{"compound": "orthorhombic CoVSe4", "space_group": "#65", "method": "SevenNet-0 (machine-learned potential)", "formation energy from the elements [eV per atom]": -0.32}